DFT results

Q: What does AM05 give for Fe2PtNi5 (P4/mmm, tetragonal)?
A: The formation energy is -0.1 eV per atom.

Q: What does PET-OMat-S (machine-learned potential) give for Sc (Fm-3m, cubic)?
A: The bulk modulus is 49 GPa.
As measured, Sc (P63/mmc) has a bulk modulus of 56.7 GPa (298 K).